Simulation summary

r²SCAN on r²SCAN+rVV10 geometries predicts that a C atom (bonded to 2 H and C, and to N of the surface) of intact adsorbed C2H4 on clean GaN(10$\bar{1}$0) slab (surface coverage 1.01 nm⁻²) has a C Bader charge (ground state) of 0.32 e, a Q$_{Bader}$ of C (final state, incl. core-hole charge) of -0.77 e and a change in adsorbate Bader electron population from the ground state to the core-hole state (overestimates electron transfer) of 0.68.